Calculated properties

crystal & space group & method & volume per atom [A^3/atom] \\
\hline
CoNi$_{2}$Ga & #123 & SevenNet-l3i5 (machine-learned potential) & 11.5 \\
ScPtZn & P-62m & r²SCAN+D3(BJ)-ATM & 17.1 \\